Computed values

[SCAN] SnSi₅C₆ (P4̄m2) (remark: doubtful): orientationally averaged effective hole mass (harmonic average) = 0.559 m_0
[rMS-RPBEl] SrPtS₂O (Cmcm): orientationally averaged effective hole mass (harmonic average) = 2.064 m_0
[optB88-vdW] scheelite-type BaWO4 (I41/a) (remark: doubtful): orientationally averaged effective hole mass (harmonic average) = 3.220 m_0
[rVV10] P4S9 (P21/c): orientationally averaged effective hole mass (harmonic average) = 3.150 m_0
[HSE03] cubic cadmium(II) sulfide (F4̄3m): orientationally averaged effective hole mass (harmonic average) = 0.361 m_0; vs experimental value: CdS (phase not stated): hole mass 0.81 m_e (1.7 K, cyclotron resonance)
[PBEsol] GaAl₂P₃ (Cc), +2% uniaxial strain along [100], other dimensions held: orientationally averaged effective hole mass (harmonic average) = 0.301 m_0, strain energy per atom = 3.840 meV per atom, tension-positive uniaxial stress = 3.077 GPa
[rVV10] C₄H₅N₃O₂ (P1), at 4 GPa (remark: doubtful: it relaxed to a cell whose proportions differ from the given one's by over 8%): orientationally averaged effective hole mass (harmonic average) = 1.161 m_0
[r²SCAN+D3(BJ)] MoSeTe (P6₃mc): orientationally averaged effective hole mass (harmonic average) = 1.061 m_0
[LDA] InAlSb2 (R3m), -2% biaxial strain in the (0001) plane (remark: doubtful: the gap is so narrow that the bands may be inverted): orientationally averaged effective hole mass (harmonic average) = 0.054 m_0
[MS-B86bl] MgGa2Se4 (P-42m), on the lattice of MgIn2Se4 (remark: doubtful): orientationally averaged effective hole mass (harmonic average) = 0.637 m_0
[PBEsol] Na₃Ba₃As₂Bi (P6̄2m): orientationally averaged effective hole mass (harmonic average) = 0.214 m_0, G_VRH = 21.60 GPa, VRH-averaged elastic modulus E = 52.54 GPa, C11 = 53.14 GPa, C12 = 15.31 GPa
[r²SCAN] K₃TaSeTe₃ (Cmc2₁), Cm order with 39% unlike pairs: orientationally averaged effective hole mass (harmonic average) = 0.779 m_0, energy relative to the ordered R3m structure = 1.966 meV per atom
[HSE06+D3] elemental nitrogen (P6₃/mmc), +1% biaxial strain in the (0001) plane (remark: doubtful): orientationally averaged effective hole mass (harmonic average) = 3.268 m_0
[MS-PBEl] AgGaTe2 (I-42d), +1.5% biaxial strain in the (001) plane: orientationally averaged effective hole mass (harmonic average) = 0.118 m_0
[rVV10] C₄H₈N₁₀O₈ (P1̄), at 3 GPa: orientationally averaged effective hole mass (harmonic average) = 3.147 m_0
[LMBJ] CaN₆ (Fddd), -3.6% biaxial strain in the (100) plane, other dimensions held (remark: doubtful): orientationally averaged effective hole mass (harmonic average) = 4.629 m_0
[r²SCAN] BaGe₃O₄ (P6̄2c), +2.4% biaxial strain in the (10-10) plane: orientationally averaged effective hole mass (harmonic average) = 0.886 m_0, strain energy per atom = 5.912 meV per atom, average of the two in-plane principal stresses (tension taken as positive) = 2.400 GPa
[GLLB-SC] Tl₂PdF₃Br (Amm2), +2.25% shear strain between [001] and [100]: orientationally averaged effective hole mass (harmonic average) = 1.339 m_0
[r²SCAN] Zr3TiO8 (P-43m), -2.4% biaxial strain in the (001) plane (remark: doubtful: two programs disagree under PBEsol): orientationally averaged effective hole mass (harmonic average) = 2.705 m_0
[WC] BiOI, sheet, +2.25% biaxial strain in its plane: orientationally averaged effective hole mass (harmonic average) = 0.540 m_0
[PBEsol] Cd₆S₂Se₃Te (Pm): orientationally averaged effective hole mass (harmonic average) = 0.165 m_0
[PBEsol] Ge₄RuP₄ (P1): orientationally averaged effective hole mass (harmonic average) = 1.169 m_0
[LDA] Ca₂AgBiTe₄ (P2/m): orientationally averaged effective hole mass (harmonic average) = 0.233 m_0
[revTPSS] ZrSiC2 (P3m1), +0.75% biaxial strain in the (0001) plane: orientationally averaged effective hole mass (harmonic average) = 0.322 m_0
[PBEsol+U] Zr₂N₂O (I4/mmm) (remark: doubtful): orientationally averaged effective hole mass (harmonic average) = 0.650 m_0
[PBEsol+D3(BJ)] C4H6N6S3 (C2/c): orientationally averaged effective hole mass (harmonic average) = 1.995 m_0
[PBEsol] α-tellurium(IV) oxide, +2% biaxial strain in the (001) plane: orientationally averaged effective hole mass (harmonic average) = 2.175 m_0, median optical transition energy = 5.457 eV, strain energy per atom = 2.613 meV per atom, average of the two in-plane principal stresses (tension taken as positive) = 1.671 GPa
[r²SCAN] Cu2ScInO4 (R-3m) (remark: doubtful): orientationally averaged effective hole mass (harmonic average) = 8.240 m_0
[r²SCAN] CdZn₄Se₃Te₂ (Cm), +1.6% biaxial strain in the (001) plane, other dimensions held (remark: doubtful): orientationally averaged effective hole mass (harmonic average) = 0.273 m_0
[r²SCAN+D3(BJ)] xenon (P6₃/mmc), at 2 GPa: orientationally averaged effective hole mass (harmonic average) = 1.077 m_0
[WC] Cs₂MgSnS₄ (I4̄2m): orientationally averaged effective hole mass (harmonic average) = 0.739 m_0
[r²SCAN] Ba₄Zn₂PNAs₂ (Pm), -1% biaxial strain in the (001) plane (remark: doubtful): orientationally averaged effective hole mass (harmonic average) = 0.328 m_0